Simulation summary

Crystal	Symmetry	Functional	Remark	net magnetic moment μ [μB per atom]
tetragonal LaMnC	P42/nnm, #134	r2SCAN+rVV10	-	0.00
tetragonal SnGeO4	I41md, #109	r2SCAN	-	0.00
Na6Si2Se7	C2/c	r2SCAN	-	0.00
Co2Al3	I4/mmm	r2SCAN	the magnetic order is undecided	0.00
Ti4VSi3	I4/mcm	r2SCAN	-	0.00
rhombohedral ZrTi2C2	R-3m, #166	LDA	-	0.00
Cu16Hg7CdGe8S32	Cm	r2SCANh	-	0.00
monoclinic Hf2Se3S3	Pm, #6	optB88-vdW	-	0.00